First-principles data

The Br_Te defect in 1T-HfTe2 (1 out of 18) was studied in SOGGA, where its DOS within ~0.4 eV of EF equals 0.308 states/eV per atom.

Within r²SCAN, the Hf_Ca defect in Ca2Rh4NiB4 [No. 69] (1 out of 8) is found to have a DOS within ~0.4 eV of EF of 0.224 states/eV per atom.